{"compound": "H-covered Si(001)-2×1 with unrebonded SB steps", "system": "reaction AsH3(g) + H* → AsH2* + H2(g) (exchange with a surface group; the two bonds swap partners) at a surface Si atom at a step's edge, 4.73 nm² cell", "method": "transition-state theory on ωB97M-V//r2SCAN+rVV10 with a CCSD(T) cluster correction", "remark": "not checked against measurements", "log₁₀ of the rate of crossing the barrier from the gas, per free site, in s⁻¹, at p = 1 Torr and T = 400 °C": -13.1, "log₁₀ of the rate of crossing the barrier from the gas, per free site, in s⁻¹, at p = 1 Torr and T = 600 °C": -9.4, "log₁₀ of the rate of crossing the barrier from the gas, per free site, in s⁻¹, at p = 1 Torr and T = 800 °C": -7.0, "log₁₀ of the rate of crossing the barrier from the gas, per free site, in s⁻¹, at p = 1 Torr and T = 1000 °C": -5.3, "common logarithm of the rate constant in s⁻¹ for the adsorbed reactant to cross the barrier at 400 °C": -5.4, "common logarithm of the rate constant in s⁻¹ for the adsorbed reactant to cross the barrier at 600 °C": -1.5}
{"compound": "SiO2 (amorphous, F coverage 4.1 nm⁻²)", "system": "etch step (*O)SiF3 + ClF3(g) → *OClF2 + SiF4(g) (ClF3 breaking the last Si-O back bond; once the site has reacted with 1 HF), surface Si with pre-reaction bonds to F of 1.56, 1.57 and 1.57 Å and to O of 1.61 Å, of which the 1.61 Å one breaks, lateral cell area 1.45 nm²", "method": "transition-state theory on HSE06-D3(BJ)//r2SCAN+rVV10 with a CCSD(T) cluster correction", "remark": "r2SCAN+rVV10 missed its lab check on barriers; a lower path may exist; one patch of a glass that a learned potential made; one site of one small amorphous model; the surface is metastable, as it has a lower form", "base-10 logarithm of the reaction rate in s⁻¹ per unoccupied site, starting from the gaseous reactant at 1 Torr and 25 °C": -8.5, "base-10 logarithm of the reaction rate in s⁻¹ per unoccupied site, starting from the gaseous reactant at 1 Torr and 250 °C": -4.9, "base-10 logarithm of the reaction rate in s⁻¹ per unoccupied site, starting from the gaseous reactant at 1 Torr and 600 °C": -2.7, "log10 of the rate constant in s⁻¹ for passage from the adsorbed state through the TS at 25 °C": 0.4, "log10 of the rate constant in s⁻¹ for passage from the adsorbed state through the TS at 250 °C": 4.8}